Computed values

With r2SCAN, we obtain for an O atom (bonded to 1 In and 3 Ga at 1.86 to 2.20 Å) in melt-quenched amorphous InGaZnO4 (quench rate 270 K/ps) (pristine, quenched model 2) (remark: such values missed their lab check; a learned potential made the glass) a ¹⁷O QCC (C_Q) of 2.57 MHz and an asymmetry parameter η of the electric field gradient tensor of 0.07.